Calculated properties

compound	space group	experiment	method	density [g/cm^3]	E_coh per atom [eV per atom]
calcium hydride	P-62m, hexagonal	CaH2 (Pnma): cohesive energy = 2.75 eV per atom; CaH2 (orthorhombic, Pnma): density = 1.9 g/cm³ (calculated from unit cell)	r2SCAN meta-GGA	2.00	2.92